Task: estimate the DD-r²SCANH result for Mg2NaAlTe4 (space group I-42m, no. 121).
Answer: calculated band gap 3.7 eV

Task: estimate the DFT (PBEsol) result for VWSe2Te2 (space group P-6m2).
Answer: density of states within about 0.2 eV of the Fermi level 0.296 states/eV per atom, spin polarisation near the Fermi level -26.90 % and largest spin moment on one atom 1.131 μB

Task: estimate the DFT (PBEsol) result for Fe4PtNi5 (space group C2/m).
Answer: net moment 1.4 μB/atom

Q: What does HSE06+D3 give for C6H4S4 (space group P-1, no. 2) (at 4.5 GPa) (remark: doubtful)?
A: The mean electron mass is 1.73 m_e.

Task: estimate the DFT (PBEsol) result for Ru2BC3 (space group Fmm2).
Answer: bulk modulus 290 GPa

Task: estimate the r²SCAN+D3(BJ) result for AgBr4 (space group C2/m, no. 12).
Answer: calculated band gap 0.0 eV

Task: estimate the mBEEF result for hexagonal ZrO.
Answer: density of states within about 0.2 eV of the Fermi level 0.029 states/eV per atom

Task: estimate the r²SCAN+rVV10 result for Ta6NbMo5 (space group Immm, no. 71).
Answer: energy of formation -0.2 eV/atom

Q: What does MS2 give for Sb (space group Fm-3m, no. 225)?
A: The calculated band gap is 0.0 eV.
Experimentally, Sb (amorphous) has a band gap of 0.1 eV.

Task: estimate the WC result for WMoRu5Ag (space group Amm2, no. 38) (+0.8% biaxial strain in the (001) plane) (remark: doubtful: the average over energy may be far from the value at the Fermi level itself, and can even change the other way).
Answer: density of states within about 0.2 eV of the Fermi level 0.826 states/eV per atom

Q: What does DFT (PBEsol) give for La2MnPt3As4 (space group P-4m2) (spins ferromagnetic)?
A: The energy of formation is -0.9 eV/atom.

Task: estimate the r2SCAN meta-GGA result for Cu2ZnGa2S5 (space group Cm, no. 8) (+2.4% biaxial strain in the (010) plane).
Answer: mean electron mass 0.16 m_e

Q: What does HSE06 hybrid DFT give for Co2Rh3Al3 (space group P4/mmm)?
A: The volume is 13 Å³/atom.

Task: estimate the r2SCAN meta-GGA result for Cu5Zn4Al (space group P4/mmm, no. 123).
Answer: volume 13 Å³/atom

Task: estimate the DFT-LDA result for CoPtNi2 (space group P4/mmm, no. 123) (remark: doubtful).
Answer: mean Fermi velocity 2.470 10⁵ m/s

Task: estimate the r2SCAN meta-GGA result for InSc2Al4N7 (space group R3m, no. 160) (-2% biaxial strain in the (0001) plane).
Answer: strain normal to the (0001) plane 0.948 %

Task: estimate the TASK result for HgCd5S2Te4 (space group P3m1).
Answer: mean electron mass 0.15 m_e

Q: What does r2SCAN meta-GGA give for Ta3Ru3Pd2 (space group Pmmm, no. 47) (-2.25% biaxial strain in the (100) plane, other dimensions held)?
A: The density of states within about 0.2 eV of the Fermi level is 0.668 states/eV per atom, the energy relative to the unstrained cell is 29.29 meV/atom and the mean in-plane stress, positive in tension is -14.25 GPa.

Q: What does HSE06 hybrid DFT give for Pt6Ag2Zn (space group Fmmm)?
A: The volume is 15 Å³/atom.

Q: What does r²SCAN+D3(BJ) give for NbW3Se6Te2 (space group P-6m2, no. 187) (-1.6% uniaxial strain along [1-100])?
A: The mean transverse strain is 0.576 %.

Q: What does r2SCAN meta-GGA give for V2MoSn (space group Ama2) (-0.75% biaxial strain in the (010) plane) (remark: doubtful: the average over energy may be far from the value at the Fermi level itself, and can even change the other way)?
A: The density of states within about 0.2 eV of the Fermi level is 0.510 states/eV per atom.

Task: estimate the DFT-LDA result for ordered Ge1.5Si1.5C (space group Pmm2, no. 25) (-3.6% uniaxial strain along [001]).
Answer: density of states within about 0.2 eV of the Fermi level 0.042 states/eV per atom

Task: estimate the optPBE-vdW result for Ta4C3P (space group R-3m, no. 166).
Answer: density of states within about 0.2 eV of the Fermi level 0.404 states/eV per atom

Task: estimate the r²SCAN+D3(BJ) result for Nb3VSe10 (space group Pm) (+2% biaxial strain in the (001) plane).
Answer: strain normal to the (001) plane -2.593 %